| compound | system | theory | remark | equilibrium trap charge state with E_F at E_v of a-La₂O₃ [e] | most stable charge state when E_F lies at the CBM of a-La₂O₃ [e] |
|---|---|---|---|---|---|
| near-interfacial V_O in an amorphous La₂O₃/SiO₂ bilayer, both layers amorphous | 6.0 Å into the amorphous SiO2 from interface 1 | HISS | one site in one model; shallow levels aren't counted | 2 | 0.00 |